According to HSE06 ΔSCF on r2SCAN+rVV10 geometries, a surface O atom (bonded to H and Sn, and to In of the adsorbate; 0.1 Å above the adsorbate-free surface's top heavy atom; one of 2 alike) beside the adsorbed product of the step O-H* + O-InMe2* → (O)2InMe* + CH4 (earlier: InMe3 binds at O-H and loses Me as CH4) on hydroxylated rutile SnO2(110), 4.7 OH_t and 4.7 OH_b per nm² (coverage 0.78 per nm²) (remark: its lab check passed, but had no case like this; the product may have lower forms) has a core-level O 1s binding energy (from the vacuum level of the adsorbate-free surface, calibrated to one measured line) of 537.20 eV and a core-level O 1s binding-energy shift (relative to the substrate's own line) of 1.16 eV.